With DFT (r2SCAN), we obtain for a neutral P interstitial in La6AsP2Te3 (space group P-1) (36-atom cell) a density of states within about 0.4 eV of the Fermi energy of 0.404 states/eV per atom.

Calculations on CrMoRu$_6$ (space group #187) with LAK yield a mean atomic volume of 14.1 Å³ per atom.